First-principles data

alpha-alumina (R-3c, #167), point defect H$_{i}$, q = -1, point group S$_6$ by PBEsol at r2SCAN's lattice => mean distance from H to 2 Al neighbours (for the defect's H) 1.670 Å